Cd2 Cu1 Mg1 O4 [Cmmm, No. 65]
functional: DFT (r2SCAN)
remark: doubtful
hole conductivity effective mass (directional harmonic mean): 0.798 m_e

Au5 Cs4 K1 [P4/mmm, No. 123]
functional: DFT (r2SCAN)
hole conductivity effective mass (directional harmonic mean): 0.211 m_e

Ge1 Hg1 K2 Se4 [I-42m, No. 121]
functional: BLYP
remark: doubtful
hole conductivity effective mass (directional harmonic mean): 1.081 m_e

I3 Li2 Tl1 [P-4m2, No. 115]
functional: DFT (PBEsol)
hole conductivity effective mass (directional harmonic mean): 0.824 m_e
shear modulus (VRH average): 5.95 GPa
Young's modulus (Voigt–Reuss–Hill average): 16.11 GPa
single-crystal elastic constant C11: 30.98 GPa
single-crystal elastic constant C12: 9.59 GPa
single-crystal elastic constant C13: 13.64 GPa

Au3 C6 K1 Na2 [C2/m, No. 12]
functional: DFT (LDA)
hole conductivity effective mass (directional harmonic mean): 0.764 m_e

Ag1 Mg1 P1 [F-43m, No. 216]
functional: TASK
hole conductivity effective mass (directional harmonic mean): 0.240 m_e

K1 Li2 Sb1 [Pmmn, No. 59]
functional: DFT (r2SCAN)
hole conductivity effective mass (directional harmonic mean): 0.391 m_e

HfSn2SiO8 [Immm]
functional: r2SCAN+D3(BJ)
hole conductivity effective mass (directional harmonic mean): 1.635 m_e

BaScAuSe3 [P21/m]
functional: DFT (r2SCAN)
hole conductivity effective mass (directional harmonic mean): 0.390 m_e

Cd2 Mg2 S5 Zn1 [Imm2, No. 44]
functional: vdW-DF2
hole conductivity effective mass (directional harmonic mean): 0.539 m_e

Ca1 S5 Sn2 [Pmmn, No. 59], two-dimensional (2D) nanosheet, layer count 3
functional: r2SCAN+rVV10
hole conductivity effective mass (directional harmonic mean): 0.719 m_e

silicon phosphide (SiP) [R3m, No. 160], two-dimensional (2D) nanosheet, 1L
functional: r2SCAN+D3(BJ)
hole conductivity effective mass (directional harmonic mean): 2.792 m_e

BeZnMg6S8 [Amm2]
functional: DFT (r2SCAN)
remark: doubtful
hole conductivity effective mass (directional harmonic mean): 0.672 m_e

Bi1 Ga2 Hf3 Ni4 Sb1 Zr1 [C2, No. 5]
functional: SG4
hole conductivity effective mass (directional harmonic mean): 0.597 m_e
Hf3ZrNi4Ga2Sb2–Hf3ZrNi4Ga2Bi2 mixing energy (C2 endmembers as reference): 1.854 meV/atom

TaNb3O8F4 [Pmm2]
functional: DFT (PBEsol)
remark: doubtful
hole conductivity effective mass (directional harmonic mean): 1.389 m_e

K2 Pt1 Se1 Te1 [C2/m, No. 12]
functional: MS-PBEl
remark: doubtful
hole conductivity effective mass (directional harmonic mean): 1.539 m_e

Sn3SiO8 [Immm]
functional: TASK
hole conductivity effective mass (directional harmonic mean): 1.470 m_e

Cd1 Cl2 S1 Sn1 [Cmcm, No. 63]
functional: TASK
hole conductivity effective mass (directional harmonic mean): 1.689 m_e

Hf1 O8 Si1 Ti2 [Cmm2, No. 35]
functional: rMS-RPBEl
hole conductivity effective mass (directional harmonic mean): 2.153 m_e

Se2 Te1 [C2, No. 5], two-dimensional (2D) nanosheet, layer count 2
functional: rVV10
hole conductivity effective mass (directional harmonic mean): 0.397 m_e

BaSrCu2O8 [P1]
functional: EV93
hole conductivity effective mass (directional harmonic mean): 3.089 m_e

Y2Ga4ScAlN8 [Amm2]
functional: DFT (r2SCAN)
remark: doubtful
hole conductivity effective mass (directional harmonic mean): 2.162 m_e

As1 Sb1 Sr2 Zn1 [Cmc2_1, No. 36]
functional: DFT (r2SCAN)
hole conductivity effective mass (directional harmonic mean): 0.215 m_e

Bi1 Cs3 Cu1 Rb2 Sb1 [R3m, No. 160]
functional: BLYP
remark: doubtful
hole conductivity effective mass (directional harmonic mean): 1.075 m_e

In2 S3 Te2 [C2/m, No. 12]
functional: rev-vdW-DF2
remark: doubtful: the gap is so narrow that the bands may be inverted
hole conductivity effective mass (directional harmonic mean): 0.225 m_e

Bi4 Ge1 Sn1 Te8 [P2/m, No. 10], two-dimensional (2D) nanosheet, layer count 2
functional: rVV10
remark: doubtful
hole conductivity effective mass (directional harmonic mean): 0.425 m_e

Cu2 Hf1 S1 Se2 [C2/m, No. 12]
functional: DFT (r2SCAN)
hole conductivity effective mass (directional harmonic mean): 0.770 m_e

Cd2 Mg1 S1 Se2 [Cmc2_1, No. 36]
functional: TASK
hole conductivity effective mass (directional harmonic mean): 0.594 m_e

Al1 Ga2 In1 O6 [C2/c, No. 15]
functional: vdW-DF2
remark: doubtful
hole conductivity effective mass (directional harmonic mean): 2.292 m_e

Cl4 Hg1 K2 [C2/m, No. 12]
functional: DFT (r2SCAN)
remark: doubtful
hole conductivity effective mass (directional harmonic mean): 1.466 m_e

scandium niobate (ScNbO4) [C2/c, No. 15]
functional: r2SCAN+D3(BJ)
remark: doubtful
hole conductivity effective mass (directional harmonic mean): 2.490 m_e

In2 S4 Se1 [C2/m, No. 12]
functional: rev-vdW-DF2
hole conductivity effective mass (directional harmonic mean): 1.274 m_e